According to r2SCAN, La4NS3Cl3 (P63mc) has a bulk modulus of 60 GPa.
At the r2SCAN level, Sc4CoRh2Zn (R-3m) shows a bulk modulus of 116 GPa.
According to r2SCAN, InAuCe (P-62m) has a bulk modulus of 78 GPa.
At the r2SCAN level, Au7Pt (Fm-3m) shows a bulk modulus of 168 GPa.
At the r2SCAN+rVV10 level, CH5ClNO3PZn (P21/c) shows a bulk modulus of 34 GPa.
According to r2SCAN, NiCrB3 (Cmcm) has a bulk modulus of 256 GPa.
At the r2SCAN level, LaFeGeN (P4/nmm) shows a bulk modulus of 121 GPa.
At the r2SCAN level, Ca3BO3As (P6_3/mmc) shows a bulk modulus of 70 GPa.